Simulation summary

r2SCAN+SOC run on BaPdCl4 [Pbcn] finished: SOC-induced valence-band spin splitting = 0.00 meV, k-linear spin-splitting coefficient of the valence band = 0.00 eV Å, magnitude of the conduction-band spin splitting = 0.00 meV, linear spin-splitting coefficient of the conduction band = 0.00 eV Å
DFT-r2SCAN run on Sc2Ni2Rh4C [I4/mmm] finished: real part of the dielectric function at 633 nm = 3.4, absorptive part ε2 of the complex permittivity for 633 nm light = 28
DFT-r2SCAN run on ordered K0.5Li0.5CuTe [C2/m] finished: 5p-projected electron count per Te site in the occupied bands = 5.0, normalized first moment of the occupied Te 5p projected density of states about the VBM = -3.00 eV
DFT-HSE06 run on C2H7IN6 [Pna2_1] finished: calculated band gap Eg = 4.11 eV